An ordered monolayer of the thiol C2H6S (R-SH → RS* + H*, R = ethyl, H* on a surface anion) on clean monoclinic HfO2(001) was studied in optB88-vdW on rev-vdW-DF2 geometries (remark: this kind of calculation missed its lab check), where its packing density with the lowest energy per molecule (out of 2.53 and 3.79) equals 2.53 molecules/nm².